DFT results

* MgCdZnSe3 (space group P3m1): PET-OMAD-S (machine-learned potential) compression modulus 52 GPa